First-principles data

formula, symmetry, theory, ρ_calc [g/cm3], ΔE vs. competing phases [meV per atom], cohesive energy [eV/atom], total density of states (TDOS) at E_F [per eV per atom]
KLa3PdPtTe3, P-3m1, r2SCAN+rVV10, 6.58, 54, 4.99, 0.34